Computed values

* InZnVF6 [P312], (11-20) surface, 10.7 Å film: HSE highest spin moment of any atom 1.642 Bohr magnetons
* D03 Fe3Si, tungsten-on-iron substitution (next to 4 Fe and 4 Si), 1 in 24: GGA-PBEsol near-Fermi-level density of states (DOS, window half-width ≈ 0.4 eV) 0.855 states/eV per atom, spin polarisation near the Fermi level 15.68 %, total spin moment per cell 34.79 Bohr magnetons, highest spin moment of any atom 2.496 Bohr magnetons
* Cr3Si-type V3Ni, aluminum-on-nickel substitution, 1 in 8: r2SCAN+rVV10 near-Fermi-level density of states (DOS, window half-width ≈ 0.4 eV) 1.179 states/eV per atom
* YGeS (101) surface [No. 129], 10.3 Å film: PET-OMat-S (machine-learned potential) surface energy 0.84 J m⁻²
* MgIr2 [P63/mmc]: r²SCAN near-Fermi-level density of states (DOS, window half-width ≈ 0.4 eV) 0.693 states/eV per atom
* Ag3BrI2 (010) surface [No. 44], 20.2 Å film: LDA (remark: doubtful: it includes the strain energy of another functional's geometry) surface energy 0.13 J m⁻²
* La3Al2Ga2 [No. 71]: HSE near-Fermi-level density of states (DOS, window half-width ≈ 0.4 eV) 0.644 states/eV per atom, G_VRH 35.55 GPa, E_Hill 87.44 GPa, maximum zone-centre vibrational frequency of the computational cell 307.1 cm⁻¹, enthalpy of mixing ΔH_mix from the Immm end members La3Ga4 and La3Al4 1.630 meV atom⁻¹, polycrystalline Poisson's ratio ν (Hill average) 0.230
* TaNiGa, (110) surface slab, about 12 Å thick: r²SCAN near-Fermi-level density of states (DOS, window half-width ≈ 0.2 eV) 0.572 states/eV per atom
* YNiZnSi2 [No. 119], neutral missing nickel atom, 25-atom cell: r²SCAN average outward displacement of the defect's nearest neighbors 0.045 Å, maximum change in position of a host atom 0.046 Å
* LaAuGe [No. 187]: HISS near-Fermi-level density of states (DOS, window half-width ≈ 0.4 eV) 0.415 states/eV per atom
* KAg3Te2 (110) surface [No. 12], 8.6 Å film: GGA-PBEsol conduction band minimum below the vacuum level 3.15 eV
* MgHg3S4 [P-43m], Cu substituting for Mg, 1 in 4: PET-OMAD-S (machine-learned potential) ΔE_sub 2.64 eV
* SrMg6Al2 [No. 123], neutral missing magnesium atom (site 1 of 3), 72-atom cell: GGA-PBEsol near-Fermi-level density of states (DOS, window half-width ≈ 0.4 eV) 0.464 states/eV per atom
* zinc blende GaN, boron-on-gallium substitution, 1 in 16: DD-r2SCANH calculated widest band gap in the vicinity of the Fermi level 3.674 eV, calculated HOMO-LUMO energy gap ΔEHL 3.674 eV; vs expt.: undoped GaN (cubic, F-43m): band gap = 3.23 eV (300 K)
* TaV2Ni [Ama2]: PET-OMat-S (machine-learned potential) G_VRH 86.27 GPa, E_Hill 223.9 GPa, maximum zone-centre vibrational frequency of the computational cell 339.5 cm⁻¹, enthalpy of mixing ΔH_mix from the Pm-3n end members Ta3Ni and V3Ni 29.21 meV atom⁻¹, polycrystalline Poisson's ratio ν (Hill average) 0.298, polycrystalline longitudinal elastic wave velocity vl 5.432 km s⁻¹
* Mg2NiPdO6 [No. 146]: GGA-PBEsol (remark: doubtful) one-third of the trace of the high-frequency dielectric tensor 8.668, mean long-wavelength refractive index 2.944
* IrCo2Ga [No. 216], manganese-on-cobalt substitution (next to 4 Co and 4 Ir), 25% Mn: HSE near-Fermi-level density of states (DOS, window half-width ≈ 0.4 eV) 0.271 states/eV per atom, spin polarisation near the Fermi level -11.62 %, total spin moment per cell 8.874 Bohr magnetons, highest spin moment of any atom 3.781 Bohr magnetons
* Tl6SI4 [No. 128], cadmium-on-thallium substitution (site 1 of 2), 1 in 24: r²SCAN total spin moment per cell 1 Bohr magnetons, highest spin moment of any atom 0.245 Bohr magnetons
* Ag2Al [P21/m]: GGA-PBEsol mean atomic volume 16.2 Å³/atom
* Ba3TaSn2O9 [No. 123]: GGA-PBEsol near-Fermi-level density of states (DOS, window half-width ≈ 0.4 eV) 0.103 states/eV per atom
* Y2PdCuAl4 [No. 38]: HSE near-Fermi-level density of states (DOS, window half-width ≈ 0.4 eV) 0.247 states/eV per atom
* ordered Sr0.5Ca0.5TaNO2 [No. 6]: MACE-MPA-0 (machine-learned potential) ΔHf -2.52 eV per atom
* BaRuRhP2 (100) surface [No. 119], 7.9 Å film: HSE vacuum work function 4.12 eV
* In7GaSe8 [R3m], sheet, 1 layer: rev-vdW-DF2 (remark: doubtful) conduction band minimum below the vacuum level 4.65 eV
* CuCr2O4 [No. 227], neutral interstitial oxygen, 28-atom cell: WC near-Fermi-level density of states (DOS, window half-width ≈ 0.4 eV) 0.489 states/eV per atom, spin polarisation near the Fermi level 98.00 %, total spin moment per cell 20 Bohr magnetons, highest spin moment of any atom 2.641 Bohr magnetons
* In2AlAs3 (100) surface [No. 5], 12.6 Å film: r2SCAN+D3(BJ) conduction band minimum below the vacuum level 3.97 eV
* CaGeO3 wollastonite [No. 2], bismuth-on-calcium substitution (site 3 of 3), 1 in 6: SevenNet-0 (machine-learned potential) ΔE_sub 4.94 eV
* CsMgZn3P3 [No. 25]: r²SCAN electron band mass 0.26 m0
* Ti2V2Mn [I4/mmm]: GGA-PBEsol calculated energy band gap 0.00 eV
* CuAl5 [No. 164], neutral missing aluminum atom (site 2 of 3), 24-atom cell, Cu-rich: r²SCAN defect formation enthalpy ΔHf 0.57 eV
* Hf6PtSn [No. 200], copper-on-platinum substitution, 1 in 4: HSE near-Fermi-level density of states (DOS, window half-width ≈ 0.4 eV) 0.637 states/eV per atom
* Zr2TaSnSe8, neutral missing selenium atom (site 4 of 8) in a sheet, 36-atom cell: r²SCAN geometric thickness (center to center of the outermost atoms) 3.452 Å, average outward displacement of the defect's nearest neighbors 0.409 Å, maximum change in position of a host atom 0.471 Å